Simulation summary

According to rev-vdW-DF2, solid Ti(C12H26N2O2)(OiPr)2 (C12H26N2O2 has SMILES CN(CCN(C)CC(C)(C)[O-])CC(C)(C)[O-]) (molecular crystal, space group P-1, 2 formula units per primitive cell) has an average Ti–O bond length of 1.888 Å, an average Ti–N bond length of 2.339 Å, a shortest intermolecular hydrogen–hydrogen contact distance of 2.20 Å, a nearest C–H distance between neighboring molecules of 2.85 Å and a shortest intermolecular carbon–carbon contact distance of 3.59 Å. At the dielectric-dependent range-separated hybrid r2SCAN level, Bi_O in free-standing monolayer BiOCl (remark: the same atoms are lower as another defect; one charge is never the lowest in HSE06 (negative U); such values missed their lab check) shows an E(+/0) - E_VBM of 2.97 eV, an E_CBM - E(+/0) of 1.97 eV, a vacuum-referenced (+1/0) charge transition level of -5.84 eV, an E(0/−) - E_VBM of 2.78 eV, an E_CBM - E(0/−) of 2.15 eV and a vacuum-referenced (0/-1) charge transition level of -6.02 eV. According to r2SCAN-D4//ωB97X-D3(BJ), the loss of CF₃ from W(CF₃)F₅ to give WF₅ in the gas phase (remark: not checked against measurements) has a BDE at 0 K of 1.97 eV. According to r2SCAN + Boltzmann transport with electron-phonon scattering, gamma-CuTi (remark: this method missed its lab check on Hall coefficients for a constant mean free path) has a weak-field ordinary Hall coefficient at 295 K with the magnetic field along the a axis of 0.137 ×10⁻¹⁰ m³/C, a low-field ordinary Hall coefficient RH at 295 K for B ∥ c of 0.692 ×10⁻¹⁰ m³/C, a directional mean of the ordinary Hall coefficient for ωcτ ≪ 1 at 295 K (RH < 0 for electrons) of 0.322 ×10⁻¹⁰ m³/C and a phonon-limited Hall mobility at 295 K from direction-averaged transport coefficients of 1.7 cm²/(V s). According to transition-state theory with Eckart tunneling on ωB97M-V//ωB97X-D3(BJ), the gas-phase silylation InCl3 + Si2H6 → In(SiH3)Cl2 + SiH3Cl (remark: not checked against measurements) has a log10 P_rxn (per collision, T = 100 °C, high-pressure limit) of -19.4, a log10 P_rxn (per collision, T = 200 °C, high-pressure limit) of -16.3, a log10 P_rxn (per collision, T = 300 °C, high-pressure limit) of -14.3 and a log10 P_rxn (per collision, T = 400 °C, high-pressure limit) of -12.9. According to transition-state theory on rev-vdW-DF2//r2SCAN+rVV10, the reaction SiCl4 → SiCl3* + Cl* on dried a-SiO₂ with strained, exposed Si sites and 1.4 free OH/nm² (1.45 nm² cell, gas at 10 Pa) (remark: this method missed its lab check on sticking probabilities; one patch of a glass that a learned potential made; the slab has a lower form; with estimated vibrations) has a log10 of the surface reaction rate constant relative to the adsorbed state, k in s⁻¹, T = 250 °C of 2.4. At the LAK on r2SCAN geometries level, an H atom (neighbours In at 1.89 Å (which has 5 O), In at 1.92 Å (5 O); nearest O at 2.62 and 2.69 Å) at interstitial H (charge -1; as H on metal; nearest metals In at 1.9 Å, In at 1.9 Å, Zn at 3.0 Å, Ga at 3.3 Å and In at 3.4 Å) in amorphous mixed oxide of indium, gallium and zinc in the atomic proportions 2:2:1 (remark: such values missed their lab check, which had only other elements; a learned potential made the glass; usually not the lowest form at this charge) shows a ²H C_Q of 0.062 MHz and an asymmetry parameter η of the electric field gradient tensor of 0.19. At the rev-vdW-DF2 level, CO-covered Rh(111) (1.01 nm² cell) shows a WF at 7.9 per nm² of 7.17 eV, an adsorbate Bader charge, averaged over the adlayer, at 7.9 adsorbates/nm² of -0.23 e, a WF at 9.9 per nm² of 7.07 eV, an adsorbate Bader charge, averaged over the adlayer, at 9.9 adsorbates/nm² of -0.19 e, a WF at 11.9 per nm² of 7.06 eV and an adsorbate Bader charge, averaged over the adlayer, at 11.9 adsorbates/nm² of -0.17 e. According to LAK + Boltzmann transport with a constant mean free path, orthorhombic LaTe₃ in Cmcm (r2SCAN structure, axes a < c < b) (remark: not checked against measurements; without dispersion, so weakly bound layers or chains may lie too far apart) has a transverse Lorentz-force magnetoresistance Δρ/ρ (mean over three axes, B × MFP = 100 T nm) of 2.3 %, a transverse Lorentz-force magnetoresistance Δρ/ρ (mean over three axes, B × MFP = 1000 T nm) of 95 %, an orbital contribution to the longitudinal magnetoresistance at Bλ = 100 T nm, averaged over x, y and z of 0.51 % and an orbital contribution to the longitudinal magnetoresistance at Bλ = 1000 T nm, averaged over x, y and z of 17 %. At the RPBE + defect scattering theory level, the V_Al defect in hexagonal YAl₃ in P6₃/mmc (remark: not checked against measurements) shows a direction-averaged residual resistivity per atomic percent in the dilute limit of 38.7 μΩ cm per at.%. At the CCSD(T)//ωB97X-D3(BJ) level, electron attachment to an isolated MnO(OH) molecule with dissociation into neutral MnO and the OH⁻ anion (remark: not checked against measurements) shows a thermochemical threshold Eth(0 K) of 1.96 eV. According to CCSD(T)//ωB97X-D3(BJ), the gas-phase dissociation SiH3(dmp) → SiH2(dmp) + H (dmp: 3-dimethylaminopropyl) (remark: not checked against measurements) has a BDE at 0 K of 3.85 eV.